DFT results

MoReSn2S8 (Pmm2), +1% uniaxial strain along [001] by LAK → average DOS within approximately ±0.4 eV of the Fermi level 0.258 states/eV per atom